Calculated properties

With ωB97M(2)//PBE0-D3(BJ), we obtain for the gas-phase reaction Li(iPr-amd) + H2O → Li(OH) + HiPr-amd (iPr-amd: N,N'-diisopropylacetamidinato) (remark: not checked against measurements; the saddle lies below the separated products; the reactants first form a complex; the barrier from the reactants' complex may be much higher) an activation enthalpy at 298 K (one step, from separated reactants) of -63.3 kJ/mol.

With harmonic transition-state theory on rev-vdW-DF2, we obtain for the elementary step MoO2(CH3)I* + H* → MoO2I* + CH4* on Mo(110) (remark: this method missed its lab check on barriers; the saddle is only one stage's, and another may be higher; DFT didn't follow the whole path) a log10 of the forward rate constant in s⁻¹ (200 °C, per site at unit coverages) of 6.3, a log10 of the forward rate constant in s⁻¹ (300 °C, per site at unit coverages) of 7.7 and a log10 of the forward rate constant in s⁻¹ (400 °C, per site at unit coverages) of 8.7.

With rev-vdW-DF2//r2SCAN+rVV10, we obtain for the reaction AlI* + F* + SiI4(g) → AlI2* + SiFI3(g) at a top Al atom (originally bonded to 3 O and 3 F) on fluorinated α-Al2O3(0001), with 15.3 F per nm² (1.37 nm² cell) (remark: not checked against measurements) a reaction energy of the ligand's uptake of 1.11 eV.

With PBEsol at r2SCAN's lattice, we obtain for a pair made of a hydrogen interstitial and an oxygen self-interstitial in hafnium zirconium oxide (HfZrO4) (space group Pc) (polar orthorhombic phase, Hf and Zr in alternate (001) planes, charge -3, C1 symmetry, local vibrational mode: the 2nd highest of 4) a harmonic wavenumber (96-site cell, one k-point) of 1199 cm-1.

With binary-encounter-Bethe (BEB) theory on Hartree-Fock orbitals with an ωB97M-V threshold, we obtain for gaseous GeH3Et (name: ethylgermane) (remark: not checked against measurements) an electron-impact ionization rate coefficient (Maxwellian electrons, kT = 2 eV) of 1.9e-16 m³/s, an electron-impact ionization rate coefficient (Maxwellian electrons, kT = 3 eV) of 1.8e-15 m³/s, an electron-impact ionization rate coefficient (Maxwellian electrons, kT = 5 eV) of 1.3e-14 m³/s and an electron-impact ionization rate coefficient (Maxwellian electrons, kT = 10 eV) of 7.1e-14 m³/s.

Calculations on the etch step *Au + *Br → AuBr(g) (the Au is an adatom, and takes Br from the terrace) on Au(111) with a terrace Br coverage of 0.9 nm⁻² (simulation cell with a 1.16 nm² cross-section parallel to the surface) with r2SCAN+rVV10 (remark: not checked against measurements; another form of the site takes a further ligand with no barrier) yield a reaction energy (to the separated products) of 2.58 eV and a reaction energy (to the adsorbed products, before desorption) of -0.26 eV.

With binary-encounter-Bethe (BEB) theory on Hartree-Fock orbitals with an ωB97M-V threshold, we obtain for gaseous SiF2(SMe) (name: difluoro(methanethiolato)silicon) (remark: not checked against measurements) a total electron-impact ionization cross section at 70 eV of 10.3 Å², a total electron-impact ionization cross section at 100 eV of 10.2 Å², a total electron-impact ionization cross section at 200 eV of 8.34 Å², a total electron-impact ionization cross section at 500 eV of 5.04 Å² and a total electron-impact ionization cross section at 1000 eV of 3.10 Å².

With rev-vdW-DF2 on r2SCAN+rVV10 geometries, we obtain for the reaction Si-CH3 + HF → Si-F + CH4 of one molecule with one Si-CH3 bond in methyl-terminated OSG (SiCOH) with Me/Si ≈ 0.33 (Si30C10O55H30 cell) (for one 1.83 Å Si–C bond selected for low transition-state energy, attacked Si coordinated by 3 O and 1 C, leaving C by 3 H and 1 Si, at 109°, 111° and 113° to the breaking bond) (remark: not checked against measurements; the glass is a bond-switching model) an energy of the molecule beside the bond before it reacts (relative to the free gas and the empty glass) of -0.28 eV.

Calculations on regular Al-O bond near the a-ZrO2/a-Al2O3 interface (1.0 Å into the amorphous Al2O3 from interface 1, total charge 0, reaction: among the atoms of Al-O + HF, a step that breaks Zr-F, Zr-F, O-Al, O-H and Al-O and forms O-H, Al-F and Al-F) with HISS (remark: one path at one site in one model; a more direct path may be much lower; an end point may not be fully relaxed; not checked against measurements) yield a forward barrier of 1.34 eV and a reverse barrier of 1.61 eV.

With harmonic transition-state theory on RPBE//rev-vdW-DF2, we obtain for the surface reaction Ta(NH2)F4* → TaF4* + NH2* on the N termination of ε-phase TaN(10-11) (remark: an earlier saddle may be higher) a log10 of the forward rate constant in s⁻¹ (200 °C) of 6.1, a log10 of the forward rate constant in s⁻¹ (300 °C) of 7.4, a log10 of the forward rate constant in s⁻¹ (400 °C) of 8.4 and a log10 of the backward rate constant in s⁻¹ (300 °C, per site at unit coverages) of 2.5.

Calculations on the reaction Si-O + H2 → Si-H + H-O of one molecule with one Si-O bond in glassy Si2N2O (attack at Si bearing 3 O and 1 N, leaving O attached to 2 Si with a bond angle of 89°, at one 1.68 Å bond selected for a low-energy product) with PBE0-D3(BJ) on r2SCAN+rVV10 geometries (remark: barely checked against measurements; a learned potential made the glass; probably about 0.2 eV too low, to judge by coupled cluster on molecules) yield a transition-state energy (relative to the free gas and the empty glass) of 2.20 eV and an activation barrier (from the molecule's lowest state beside the bond) of 1.97 eV.

Calculations on the gas-phase dissociation Se(NMe2) → Se + NMe2 with CCSD(T)//ωB97X-D3(BJ) (remark: not checked against measurements) yield a bond dissociation energy at 0 K of 2.45 eV.

With transition-state theory on rev-vdW-DF2//r2SCAN+rVV10, we obtain for the reaction O-H* + Hf(MeCp)2Me2 → O-Hf(MeCp)Me2* + MeCpH (Hf(MeCp)2Me2 = dimethylbis(methylcyclopentadienyl)hafnium) at a full inhibitor layer of aniline (bound by aniline + OH* → C6H6N* + H2O; 4.2 per nm²), less one molecule per cell, on a-HfO2 with an OH site density of 6.7 sites/nm² (A = 1.19 nm², P = 10 Pa) (remark: not checked against measurements; a surface atom is drawn up, over an unknown barrier; an unconfirmed saddle; one patch of a glass that a learned potential made; with estimated vibrations) a log10 of the net rate per site in s⁻¹, ignoring competing reactions (150 °C) of -29.4, a log10 of the net rate per site in s⁻¹, ignoring competing reactions (250 °C) of -24.3 and a log10 of the net rate per site in s⁻¹, ignoring competing reactions (350 °C) of -20.8.

With a mean-field microkinetic model on rev-vdW-DF2 (worse than guessing on published processes), we obtain for thermally activated ALD of Ir on the (211) face of iridium by dosing bis(ethene)(cyclopentadienyl)iridium and then H2O (doses: 10 Pa for 2 s then 100 Pa for 10 s, with 5 s purges) (remark: this model missed its lab check; every site acts as a step edge in the model; the precursor already loosens a ligand as it lands; the model has no sink for the precursor's carbon, so any that stays limits growth; rests on which adsorbates are assumed to crowd each other; the precursor may go on decomposing, so the real window may end far lower; the film may be impure) a lowest temperature of the ALD window (scanned from 50 to 400 °C) of 250 °C.

Calculations on vapor-phase Sn(OH)4 splitting into neutral Sn(OH)3 and OH fragments with B2GP-PLYP-D3(BJ)//ωB97X-D3(BJ) (remark: not checked against measurements) yield a bond dissociation energy at 0 K of 3.74 eV.

With LDA on r2SCAN+rVV10 geometries, we obtain for a (111) slab in vacuum with 2 cation layers cleaved from bulk cubic ZrO2 (space group P-43m) (nothing adsorbed on either face) (remark: not checked against measurements) an energy of the crystal that it was cut from relative to the bulk monoclinic (P21/c) phase of 65.1 meV per cation.

With LAK on r2SCAN geometries, we obtain for F-43m 3C-SiC with Sb impurities filling 3.7% of the C sites (N_Sb = 1.8×10²¹ cm⁻³) (neutral dopants in a periodic supercell, undoped r2SCAN lattice parameters, without SOC) (remark: not checked against measurements) a band velocity relative to the undoped band's (corrected for the array's band folding, at the Fermi surface) of 1, a spectral weight kept by the unfolded band (at the Fermi surface) of 77 %, a share of the band on Sb (at the Fermi surface) of 5.7 % and a share of the band on the replaced atom before doping (at the Fermi surface) of 1.1 %.

Calculations on an O vacancy with added F near the interface of amorphous Al2O3 on bixbyite In2O3(001) (1.9 Å into the amorphous Al2O3 from interface 1) with DFT-HSE06 (remark: one site in one model) yield a net spin moment (charge state +1) of 0.00 μB, a length of the F atom's shortest bond, to Al (charge state +1) of 1.77 Å and an intrinsic atomic orbital (IAO) charge of the F atom (charge state +1) of -0.50 e.

With HSE06 (relaxed in HSE06), we obtain for O-site N in amorphous In-Zn mixed oxide ([In]:[Zn] = 2:1) (O site, d(In–O) = 2.05, 2.11, 2.13 Å in the defect-free cell) (remark: a learned potential made the glass; not checked against measurements, and a related check on crystals missed; one site in one model) a transition level below conduction band (+1/0) of 0.71 eV, a transition level below conduction band (0/-1) of 0.39 eV, a transition level above valence band (+1/-1) of 1.50 eV, a transition level above valence band (+1/0) of 1.34 eV and a transition level above valence band (0/-1) of 1.66 eV.

With scalar-relativistic r2SCAN, we obtain for an isolated neutral Ti–Re atom pair (lowest electronic state found, unrestricted calculation) a net number of unpaired spins (0.3 Å apart) of 3, a net number of unpaired spins (0.35 Å apart) of 3, a net number of unpaired spins (0.4 Å apart) of 1, a net number of unpaired spins (0.45 Å apart) of 1, a net number of unpaired spins (0.5 Å apart) of 1 and a net number of unpaired spins (0.6 Å apart) of 1.

Calculations on a pair made of a vacancy on the carbon sublattice and a vacancy on the carbon sublattice in 4H-CSi (space group P63mc) (polytype 4H, defect charge -2, C position with 4-fold Si coordination at 1.89 Å) with DFT-r2SCAN (remark: the vacancy's electrons may be shared out unevenly) yield a Bader charge of C (mean over 2 atoms 4.0 Å from the defect's centre) of -2.69 e, a Bader charge of C (one atom 4.1 Å from the defect's centre) of -2.71 e and a Bader charge of C (one atom 4.6 Å from the defect's centre) of -2.71 e.

With RPBE, we obtain for N on S's site next to interstitial H in 2H-MoS2 (space group P63/mmc) (2H polytype, at the measured lattice, charge 0, C3v symmetry, local vibrational mode: the 2nd highest of 5, a bend or wag of H across its bond to N, 2-fold degenerate) a harmonic wavenumber of 866 cm-1.

With DFT-PBEsol, we obtain for the band of the O-H stretch of weakly hydrogen-bonded OH bonded to Si (the higher in wavenumber of 2 such; 2 modes per cell) at the reacting site after the step O-H* + HfBr4 → O-HfBr3* + HBr on Q³ α-cristobalite SiO2(101) surface (4.9 SiOH nm⁻²) (cell covering 1.6 square nanometres) (remark: such values missed their lab check in r2SCAN+rVV10; the product may have lower forms) a harmonic wavenumber (intensity-weighted mean) of 3579 cm-1.

With r2SCAN+rVV10, we obtain for brookite TiO2 with 1 Pb substituting for Ti and 1 O vacancy per 16 formula units (minimum-energy configuration among those examined, symmetry P1, at zero applied stress) (remark: not checked against measurements; the brookite cell is partly reconstructed; the brookite cell's phonons weren't tested) a mean bond length of Ti of 1.933 Å, an effective coordination number of Ti of 5.5, a mean bond length of Pb of 2.329 Å and an effective coordination number of Pb of 4.2.